At the HSE06 + one-dimensional multiphonon theory level, the Ga self-interstitial in zinc-blende gallium phosphide (net spin 0 μB at charge +3 and 1 μB at charge +2) (remark: other routes probably dominate; such values missed their lab check badly, and real capture can be far faster) shows a hole-capture cross section of the +2 charge state at 300 K, direct multiphonon process of 4.7e-22 cm², a hole-capture cross section of the +2 charge state at 150 K, direct multiphonon process of 6.2e-23 cm², a hole-capture cross section of the +2 charge state at 450 K, direct multiphonon process of 1.2e-21 cm², a direct multiphonon hole capture coefficient at 300 K for the defect in charge state +2 of 6.8e-15 cm³/s and an Ea of the hole-capture cross-section σp(T) around 300 K (initial charge state q = +2) of 0.07 eV.
According to HSE06 hybrid DFT, monoclinic Hf₀.₅Zr₀.₅O₂ (P21/c) alloyed with Sc and P at 6.25% and 6.25% of the metal sites, respectively (stress-free, one quasi-random Hf14Zr14Sc2P2O64 cell) (remark: not checked against measurements) has a shortest lattice parameter of the pseudocubic cell of 5.127 Å, an intermediate pseudocubic lattice parameter of 5.181 Å and a longest edge of the pseudocubic cell of 5.350 Å.